Task: estimate the DFT (r2SCAN) result for InB6As7 [R3].
Answer: polycrystalline shear wave velocity 4.326 km/s and θ_D from elastic constants 570.0 K

Q: What does HISS give for epsilon-trinickel nitride ((10-10) in-plane biaxial strain of +3%)?
A: The calculated electronic band gap is 0.00 eV.

Q: What does PET-OMat-S (machine-learned potential) give for Sc4CoAg3 [P4/mmm]?
A: The atomic volume is 19.0 Å^3/atom.

Task: estimate the DFT-PBEsol result for Co7In [Fm-3m] (remark: doubtful: two programs disagree under PBEsol).
Answer: K_0 193 GPa